At the GGA-PBEsol level, LaYTl₂S₄ (P2/m, monoclinic) (+2.4% biaxial strain in the (001) plane) (remark: without LO-TO splitting) shows a highest optical phonon frequency at Γ of 254 1/cm.
According to HSE, K2LiScI2Br4 (I4/m) (-0.75% biaxial strain in the (110) plane) has a calculated energy band gap of 4.10 eV.
At the MS-B86bl level, Ge₄SnSi₂C (Pm, monoclinic) shows an electronic DOS in a window of about ±0.4 eV centered on the Fermi energy of 0.195 states/eV per atom.
At the r²SCAN level, CaMnRhAsP (Imm2, orthorhombic) shows a ρ_calc of 6.128 g/cc, an average nearest-neighbor distance ⟨dNN⟩ of 2.464 Å, an average bond length from P to its 5 closest atoms of 2.365 Å and an average bond length from As to its 5 closest atoms of 2.466 Å.